## NaLiGaH2 (I4mm)
PBE+D4 results
density of states within about 0.4 eV of the Fermi energy: 0.095 states/eV per atom

## TaMo3S8 (P-6m2), substitutional nitrogen impurity at the sulfur site (site 4 of 4), 12.5% N doping
rev-vdW-DF2 results
density of states within about 0.4 eV of the Fermi energy: 0.078 states/eV per atom